Computed values

crystal	symmetry	theory	computed band gap [eV]	experimental value
NiZr2N2	I4/mmm, tetragonal	r²SCAN	0.00	-
MgCN2	I-42d, tetragonal	GW (G₀W₀@HSE06)	7.22	-
SrCoRuO5	C2/c, monoclinic	HSE	1.60	-
cryolite-type Na3CuF6	P2_1/c, monoclinic	r²SCAN+U	2.63	-
Ag2GeTeS2	Cc, monoclinic	HSE	1.15	-
AgFe2GaTe4	I-42m, tetragonal	HSE	1.93	-
HgAl2O(BO3)2	R32, rhombohedral	r²SCAN	3.00	-
MnSn2O6	P4_2/mnm, tetragonal	HSE	2.48	-
Sc5SiTe5	C2/m	r²SCAN+rVV10	0.00	-
Al5Sb3Te3	Pmm2, orthorhombic	GW (G₀W₀@HSE06)	2.03	-
Ga2AlTe3	C2/m	HSE	1.91	-
Au2Sb3	R-3m	HSE	0.00	-
TlAuS2	P4/mbm	HSE	0.59	-
NaSb3O4I2	Amm2, orthorhombic	HSE	2.14	-
ordered MgSe0.5S0.5	P-4m2, tetragonal	GW (G₀W₀@HSE06)	5.05	-
SrHfO3	R-3c, rhombohedral	r²SCAN0	6.96	SrHfO3 (cubic perovskite, Pm-3m): band gap 6.1 eV
BaCdS2	Pnma, orthorhombic	HSE	2.64	-
Cs2Mg2Te3	C2/m, monoclinic	r²SCAN+rVV10	2.19	-
LaPt8PbB2	P6/mmm, hexagonal	r²SCAN	0.00	-
Ga2Si2O7	C2/c, monoclinic	G0W0 with spin-orbit coupling	7.25	-
MgTi2Ir3	P4/mmm, tetragonal	r²SCAN	0.00	-
SnVO4	I4_1md, tetragonal	r²SCAN	0.57	-
Ag2Al2Te3S	C2, monoclinic	HSE	2.13	-
CaLaCoNbO6	Pc, monoclinic	HSE	3.95	-